According to transition-state theory on rev-vdW-DF2//r²SCAN+rVV10, the reaction Hf(NMe2)4 → Hf(NMe2)3* + NMe2* (Hf(NMe2)4 = tetrakis(dimethylamido)hafnium) at a full inhibitor layer of ethanol (bound by EtOH → C2H5O* + ½ H2; 5.9 per nm²) on clean (110) facet of Mo (A = 1.54 nm², P = 10 Pa) (remark: not checked against measurements; with estimated vibrations) has a log10 of the surface reaction rate constant relative to the adsorbed state, k in s⁻¹, T = 250 °C of -21.1.

At the transition-state theory on rev-vdW-DF2//r²SCAN+rVV10 level, the reaction HfCl4 → HfCl3* + Cl* at a full inhibitor layer of acetylacetone (enol) (bound by Hacac → C5H7O2* + ½ H2; 2.4 per nm²) on clean (111) facet of Pt (A = 1.67 nm², P = 10 Pa) (remark: not checked against measurements; with estimated vibrations) shows a log10 of the surface reaction rate constant relative to the adsorbed state, k in s⁻¹, T = 250 °C of 5.2.

At the transition-state theory on optB88-vdW//r²SCAN+rVV10 level, the reaction Si-H* + PH3 → Si-PH2* + H2 on hydrogen-passivated Si0.5Ge0.5(100)-(2×1) surface with a single H on every dimer atom (A = 1.22 nm², P = 10 Pa) (remark: r2SCAN+rVV10 missed its lab check on sticking probabilities; one random arrangement of the alloy; with estimated vibrations) shows a log10 of the surface reaction rate constant relative to the adsorbed state, k in s⁻¹, T = 250 °C of -8.4.

According to transition-state theory on rev-vdW-DF2//r²SCAN+rVV10, the reaction O-[C5H13O2Si]* + MoO2Cl2 → O-MoOCl2(O[C5H13O2Si])* at a full inhibitor layer of trimethoxy(propyl)silane (bound by Si(nPr)(OMe)3 + H* → SiC5H13O2* + CH4O; 2.0 per nm²), less one molecule per cell, on a-TiO2 (4.1 OH/nm²) (A = 1.46 nm², P = 10 Pa) (remark: not checked against measurements; from a constrained structure, not a true saddle; one patch of a glass that a learned potential made; with estimated vibrations) has a log10 of the surface reaction rate constant relative to the adsorbed state, k in s⁻¹, T = 400 °C of 5.4.

At the transition-state theory on rev-vdW-DF2//r²SCAN+rVV10 level, the reaction [C7H5O]* + Hf(NMe2)4 → NMe2* + [C7H5O]Hf(NMe2)3* (Hf(NMe2)4 = tetrakis(dimethylamido)hafnium) at a full inhibitor layer of benzaldehyde (bound by benzaldehyde → C7H5O* + ½ H2; 2.5 per nm²) on bare Ru(0001) (1.57 nm² cell, gas at 10 Pa) (remark: not checked against measurements; from a constrained structure, not a true saddle; with estimated vibrations) shows a log10 of the surface reaction rate constant relative to the adsorbed state, k in s⁻¹, T = 250 °C of -13.6.

At the transition-state theory on HSE06-D3(BJ)//r²SCAN+rVV10 level, the reaction O-H* + Mo(PhEt)2 → O-Mo(PhEt)(PhEt·H)* (Mo(PhEt)2 = bis(ethylbenzene)molybdenum) at a full inhibitor layer of butylphosphonic acid (bound by BuPO3H2 + OH* → PC4H10O3* + H2O; 5.4 per nm²), less one molecule per cell, on amorphous Al2O3 with 7.2 OH per nm² (1.11 nm² cell, gas at 10 Pa) (remark: not checked against measurements; crowded by its periodic images; from a constrained structure, not a true saddle; one patch of a glass that a learned potential made; the reference layer relaxed to a lower form; the slab has a lower form; with estimated vibrations) shows a log10 of the surface reaction rate constant relative to the adsorbed state, k in s⁻¹, T = 250 °C of -73.0.

At the transition-state theory on optB88-vdW//r²SCAN+rVV10 level, the reaction HfCp(NMe2)3 → Hf(C5H5)(NMe2)2* + NMe2* (HfCp(NMe2)3 = (cyclopentadienyl)tris(dimethylamido)hafnium) at a full inhibitor layer of isopropanol (bound by iPrOH → C3H7O* + ½ H2; 4.0 per nm²) on bare W(110) (1.48 nm² cell, gas at 10 Pa) (remark: not checked against measurements; with estimated vibrations) shows a log10 of the surface reaction rate constant relative to the adsorbed state, k in s⁻¹, T = 250 °C of -22.4.

At the transition-state theory on optB88-vdW//r²SCAN+rVV10 level, the reaction Hf(NMe2)4 → C8H23HfN4* + H* (by C-H scission; Hf(NMe2)4 = tetrakis(dimethylamido)hafnium) at a full inhibitor layer of aniline (bound by aniline + OH* → C6H6N* + H2O; 3.8 per nm²), less one molecule per cell, on disordered RuO2 layer on Ru(0001), with 3.8 OH per nm² (a model of ruthenium's native oxide) (1.57 nm² cell, gas at 10 Pa) (remark: not checked against measurements; its electronic state is in doubt; one patch of a glass that a learned potential made; with estimated vibrations) shows a log10 of the surface reaction rate constant relative to the adsorbed state, k in s⁻¹, T = 250 °C of 2.8.

According to transition-state theory on optB88-vdW//r²SCAN+rVV10, the reaction MoOF4 → MoOF3* + F* on a-Ta2O5 (4.7 OH/nm²) (A = 1.27 nm², P = 10 Pa) (remark: r2SCAN+rVV10 missed its lab check on sticking probabilities; includes a surface proton's move; one patch of a glass that a learned potential made; the slab has a lower form; with estimated vibrations) has a log10 of the surface reaction rate constant relative to the adsorbed state, k in s⁻¹, T = 250 °C of 6.2.

At the transition-state theory on rev-vdW-DF2//r²SCAN+rVV10 level, the reaction SiMe3(NEt2) → SiMe3* + NEt2* (SiMe3(NEt2) = (diethylamino)trimethylsilane) on pristine TiN(100) (A = 1.16 nm², P = 10 Pa) (remark: this method missed its lab check on sticking probabilities; with estimated vibrations) shows a log10 of the surface reaction rate constant relative to the adsorbed state, k in s⁻¹, T = 250 °C of -1.0.

According to transition-state theory on ωB97M-V//r²SCAN+rVV10, the reaction [C4H7O2]* + Ru(EtCp)2 → EtCp* + [C4H7O2]Ru(EtCp) (Ru(EtCp)2 = bis(ethylcyclopentadienyl)ruthenium) at a full inhibitor layer of butanoic acid (bound by nPrCOOH + NH2* → C4H7O2* + NH3; 4.3 per nm²) on amorphous Si3N4 with 4.3 NH2 and 4.3 NH per nm² (1.16 nm² cell, gas at 10 Pa) (remark: not checked against measurements; from a constrained structure, not a true saddle; its edge-sharing tetrahedra may be unusually reactive; one patch of a glass that a learned potential made; the slab has a lower form; with estimated vibrations) has a log10 of the surface reaction rate constant relative to the adsorbed state, k in s⁻¹, T = 250 °C of -67.0.

At the transition-state theory on rev-vdW-DF2//r²SCAN+rVV10 level, the reaction [C2H3O2]* + HfCp(OMe)3 → OMe* + [C2H3O2]Hf(C5H5)(OMe)2 (HfCp(OMe)3 = (cyclopentadienyl)trimethoxohafnium) at a full inhibitor layer of acetic acid (bound by AcOH + OH* → C2H3O2* + H2O; 3.4 per nm²), less one molecule per cell, on a-SiO2 (4.1 OH/nm²) (A = 1.45 nm², P = 10 Pa) (remark: not checked against measurements; one patch of a glass that a learned potential made; the slab has a lower form; with estimated vibrations) shows a log10 of the surface reaction rate constant relative to the adsorbed state, k in s⁻¹, T = 250 °C of 2.4.

At the transition-state theory on optB88-vdW//r²SCAN+rVV10 level, the reaction aniline → C6H6N* + H* (by C-H scission) on Co(0001), with a full layer of H in fcc hollows (0.84 nm² cell, gas at 10 Pa) (remark: r2SCAN+rVV10 missed its lab check on sticking probabilities; with estimated vibrations) shows a log10 of the surface reaction rate constant relative to the adsorbed state, k in s⁻¹, T = 250 °C of -11.3.

At the transition-state theory on rev-vdW-DF2//r²SCAN+rVV10 level, the reaction Ru(acac)2(CO)2 → Ru(acac)2(CO)* + CO (Ru(acac)2(CO)2 = bis(acetylacetonato)dicarbonylruthenium) on AlN(0001), with NH2 on three in four of the top Al atoms and NH3 on the rest (1.00 nm² cell, gas at 10 Pa) (remark: this method missed its lab check on sticking probabilities; crowded by its periodic images; the polar slab has an unscreened field; with estimated vibrations) shows a log10 of the surface reaction rate constant relative to the adsorbed state, k in s⁻¹, T = 250 °C of -9.7.

At the transition-state theory on rev-vdW-DF2//r²SCAN+rVV10 level, the reaction MoCl5 → MoCl5* (between the inhibitors) at a full inhibitor layer of acetic acid (bound by AcOH + OH* → C2H3O2* + H2O; 5.7 per nm²), less one molecule per cell, on OH-covered wurtzite CoO(0001) (5.7 bridging OH/nm²) as a model for the native oxide on Co (A = 1.40 nm², P = 10 Pa) (remark: not checked against measurements; from a constrained structure, not a true saddle; its electronic state is in doubt; the top may be a constrained point on the way into the layer; this method nearly closes the oxide's gap; with estimated vibrations) shows a log10 of the surface reaction rate constant relative to the adsorbed state, k in s⁻¹, T = 400 °C of 9.4.

According to transition-state theory on optB88-vdW//r²SCAN+rVV10, the reaction N-H* + Si2H6 → N-SiH3* + SiH4 on amorphous Si2N2O substrate exposing 1.7 NH2, 3.4 OH and 3.4 NH sites per square nanometer (A = 1.18 nm², P = 10 Pa) (remark: r2SCAN+rVV10 missed its lab check on sticking probabilities; its edge-sharing tetrahedra may be unusually reactive; one patch of a glass that a learned potential made; the slab has a lower form; with estimated vibrations) has a log10 of the surface reaction rate constant relative to the adsorbed state, k in s⁻¹, T = 250 °C of -4.0.

At the transition-state theory on optB88-vdW//r²SCAN+rVV10 level, the reaction [C11H19O2]* + HfCp(NMe2)3 → NMe2* + [C11H19O2]Hf(C5H5)(NMe2)2* (HfCp(NMe2)3 = (cyclopentadienyl)tris(dimethylamido)hafnium) at a full inhibitor layer of 2,2,6,6-tetramethyl-3,5-heptanedione (enol) (bound by Hthd → C11H19O2* + ½ H2; 1.3 per nm²) on clean (111) facet of Cu (A = 1.48 nm², P = 10 Pa) (remark: not checked against measurements; from a constrained structure, not a true saddle; the top may be a constrained point on the way into the layer; with estimated vibrations) shows a log10 of the surface reaction rate constant relative to the adsorbed state, k in s⁻¹, T = 250 °C of -2.2.

At the transition-state theory on optB88-vdW//r²SCAN+rVV10 level, the reaction Si-H* + Si3H8 → Si-SiH2(SiH3)* + SiH4 on dimerized Si(100)-(2×1) surface saturated with one H atom per dimer atom (A = 1.18 nm², P = 10 Pa) (remark: r2SCAN+rVV10 missed its lab check on sticking probabilities; with estimated vibrations) shows a log10 of the surface reaction rate constant relative to the adsorbed state, k in s⁻¹, T = 250 °C of -9.8.

At the transition-state theory on HSE06-D3(BJ)//r²SCAN+rVV10 level, the reaction [C6H6N]* + Ru(EtCp)2 → EtCp* + [C6H6N]Ru(EtCp) (Ru(EtCp)2 = bis(ethylcyclopentadienyl)ruthenium) at a full inhibitor layer of aniline (bound by aniline + OH* → C6H6N* + H2O; 4.2 per nm²), less one molecule per cell, on Cu2O(100) with 5.6 bridging OH per nm² (a model of copper's native oxide) (1.43 nm² cell, gas at 10 Pa) (remark: not checked against measurements; a surface atom is drawn up, over an unknown barrier; from a constrained structure, not a true saddle; with estimated vibrations) shows a log10 of the surface reaction rate constant relative to the adsorbed state, k in s⁻¹, T = 250 °C of -38.6.